DFT results

Crystal	Space group	Theory	Remark	Magnetic moment per atom [μ_B/atom]
SrBeAl(BO$_3$)$_2$F	R3, no. 146	r2SCAN	-	0.00
BaMgGe	P4/nmm	rev-vdW-DF2	-	0.00
Ti$_5$CN$_4$	I4/m, no. 87	r2SCAN	-	0.00
BaLaThCu$_3$Bi$_3$Sb	Cc, no. 9	r²SCAN+rVV10	-	0.00
ScIr2Al	Fm-3m	PBEsol	-	0.00
manganese vanadium fluoride MnV$_2$F$_6$	P4$_2$/mnm, no. 136	r²SCAN+U	-	0.11
Zn$_3$SiO$_5$	P2$_1$, no. 4	r2SCAN	-	0.00
NaAlI4	Pnna	r2SCAN	-	0.00
hafnium indium tin carbide Hf$_4$InSnC$_2$	P$\bar{6}$m2, no. 187	r2SCAN	-	0.00
Ca$_5$Tm$_{10}$H$_4$O$_{10}$F$_{16}$	P$\bar{3}$m1, no. 164	PBEsol	4f moments left out	0.00
Be2Ta3N4	P63/mmc	r2SCAN	-	0.00
CsCu2AsO4	I-42d	r²SCAN+U	-	0.00
niobium rhenium boride Nb$_2$ReB$_2$	P4/mbm, no. 127	PBEsol	-	0.00
zinc telluride	P4/nmm, no. 129	r²SCAN+rVV10	-	0.00
YAlTeO$_6$	P312, no. 149	HSE06	-	0.00
ScAgSn	F-43m	SCAN	-	0.00
Sc4SiSe3	I4/mmm	PBEsol	-	0.00
gadolinium gold oxide GdAu$_3$O$_6$	R$\bar{3}$, no. 148	r2SCAN	the magnetic order is undecided	0.70
GeSiB$_5$	C2, no. 5	r2SCAN	-	0.00
Li$_2$BaTb$_3$ScTe$_6$	R3m, no. 160	r2SCAN	4f moments left out	0.00
AgAuICl	Cc	HSEsol	-	0.00
WMoB4	Pmmn	r2SCAN	-	0.00
tungsten trioxide	Cc, no. 9	PBE0	-	0.00
Tb$_4$Mn$_3$GeO$_{14}$	R$\bar{3}$m, no. 166	r²SCAN+rVV10	4f moments left out; the magnetic order is undecided	0.41